Calculated properties

hydroxylated α-cristobalite SiO$_{2}$(101) (single silanols, 4.9 OH/nm²), band of the O-H stretch of OH bonded to Si (one mode per cell) at the reacting site after the step O-HfBr3* + NH3 → O-HfBr2(NH2)* + HBr (earlier: HfBr4 binds at O-H and loses Br as HBr), simulation cell of 1.6 nm² / r²SCAN+rVV10 (remark: such values missed their lab check in r2SCAN+rVV10; the product may have lower forms) / ω$_{harm}$: 3828 cm-1 / anharmonic wavenumber ν̃_anh (Morse approximation): 3642 cm-1 / harmonic vibrational frequency upon H-to-D isotopic substitution: 2787 cm-1